[HSE06+BSE] AlB3N4 (P-4m2), +1.2% equibiaxial strain in (001): 589 nm refractive index with excitonic contributions included = 2.159
[r2SCAN] KCu3SSe (P3m1): ΔE_f = -0.6 eV/atom
[HSE06] Ni4SnSiO8 (F-43m), pressurized to 8 GPa: lowest zone-center optical phonon frequency (negative if imaginary) = 154.1 cm^-1
[PBEsol] intermetallic IrCu8 (I4/mmm): calculated band gap E_g = 0.0 eV
[r2SCAN] Y2Ni2CSi2 (C2/m), pressurized to 1.5 GPa: length of lattice vector a = 10.77 Å, length of lattice vector b = 3.888 Å, c-axis lattice parameter = 6.758 Å, density ρ = 5.643 g/cc, average nearest-neighbor distance ⟨d_NN⟩ = 2.155 Å, d_avg (Ni site to first-shell neighbours) = 1.812 Å
[rMS-RPBEl] MgCd2ZnSO3 (Pm): hole effective mass (harmonic mean over directions) = 0.489 m₀
[PBEsol] AgVF6 (silver vanadium fluoride) (C2/m): length of lattice vector a = 9.549 Å, length of lattice vector b = 5.855 Å, c-axis lattice parameter = 5.545 Å, density ρ = 3.562 g/cc, average nearest-neighbor distance ⟨d_NN⟩ = 1.862 Å, angle between the a and c axes of the conventional cell = 124.9 degrees
[LAK] Mg2PdAuAl (C2/c) (remark: doubtful: it includes the strain energy of another functional's geometry): alloy formation enthalpy from the Immm parent compounds Mg2Pd2Al and Mg2Au2Al = -21.88 meV per atom
[HISS] AgZnInTe2Se (P1): calculated band gap E_g = 1.4 eV
[PBEsol] Cd2BeSeTe2 (P3m1): bulk elastic modulus = 49 GPa
[PBEsol] intermetallic ZrTaRu2 (Fm-3m): volume per atom = 16 Å3/atom
[PBEsol] intermetallic Cs3RbMg4Bi4 (I4mm): volume per atom = 37 Å3/atom
[MS2] LaAu2Ge2 (lanthanum gold germanide) (I4/mmm) (remark: doubtful: it includes the strain energy of another functional's geometry): ΔE_f = -0.7 eV/atom
[r2SCAN] Ga3AlPAs3 (Pmm2), +0.75% uniaxial strain parallel to [010]: length of lattice vector a = 3.975 Å, length of lattice vector b = 4.006 Å, c-axis lattice parameter = 11.18 Å, density ρ = 4.591 g/cc, average nearest-neighbor distance ⟨d_NN⟩ = 2.427 Å, shortest As nearest-neighbour distance = 2.446 Å
[MACE-MPA-0 (machine-learned potential)] FeB-type HfSi, (100)-plane biaxial strain: +1.5%, cell clamped out of plane (remark: without LO-TO splitting): highest optical phonon frequency at Γ = 326 cm^-1
[PET-OMat-S (machine-learned potential)] intermetallic WAgPtNi (I-4m2): bulk elastic modulus = 216 GPa
[PBEsol] W3S8O (Cmmm), pressurized to 4 GPa: DOS near E_F (about ±0.4 eV) = 0.512 states/eV per atom
[r2SCAN] SnPbGe3Si3 (Pm): volume per atom = 25 Å3/atom
[MS1] Sr2MgO2ClBr (I4mm): calculated E_g^dir = 4.817 eV
[GFN1-xTB (tight binding)] In3Al2P3As2 (Imm2), +1% equibiaxial strain in (001) (remark: without LO-TO splitting): highest optical phonon frequency at Γ = 388 cm^-1
[MACE-MPA-0+D3(BJ) (machine-learned potential)] Be2AuGaSe4 (beryllium gold gallium selenide) (I-42m) (remark: without LO-TO splitting): highest optical phonon frequency at Γ = 468 cm^-1
[PBEsol] intermetallic Nb3Mo (Cmcm): calculated band gap E_g = 0.0 eV
[LDA] KCuS (potassium copper sulfide) (Cmcm) (remark: without LO-TO splitting): highest optical phonon frequency at Γ = 442 cm^-1
[vdW-DF3-opt2] Sc2ZrAuCu2Al3 (Amm2): ΔE_f = -0.5 eV/atom
[MACE-MPA-0 (machine-learned potential)] NiAs-type TiS, -0.8% equibiaxial strain in (10-10): strain energy = 2.039 meV per atom, ⟨σ_∥⟩ (tension positive) = -2.764 GPa
[SevenNet-0 (machine-learned potential)] Ba2CdSbO6 (Fm-3m) (remark: without LO-TO splitting): highest optical phonon frequency at Γ = 620 cm^-1
[PBEsol] Eu2Rh4AsP3 (Amm2): spin polarisation near the Fermi level = 40.46 %, shear modulus (VRH average) = 73.75 GPa, VRH-averaged elastic modulus E = 189.0 GPa, maximum site-projected spin moment = 6.621 Bohr magnetons, ν_VRH = 0.281, aggregate compressional wave velocity V_P = 5.146 km/s
[r2SCAN] Cu2CdSnS2Te2 (Fmm2), pressurized to 0.5 GPa: d_max from Sn to its first coordination shell = 2.739 Å, relative volume variation = -0.851 %
[PBEsol] SnSi3 (tin silicide) (Pmmn), -1.5% uniaxial strain parallel to [010]: calculated band gap E_g = 0.2 eV
[SevenNet-l3i5 (machine-learned potential)] RbAgAlF6 (rubidium silver aluminum fluoride) (C2) (remark: doubtful): lowest zone-center optical phonon frequency (negative if imaginary) = 58.21 cm^-1
[r2SCAN] SiGe (P-4m2), uniaxial strain ∥ [100]: +3%, transverse dimensions constant: average nearest-neighbor distance ⟨d_NN⟩ = 2.411 Å, shortest Ge nearest-neighbour distance = 2.412 Å, d_max from Ge to its first coordination shell = 2.472 Å
[PBEsol] TiMoGeSi3 (C2): resistivity ρ at 300 K = 30 μΩ·cm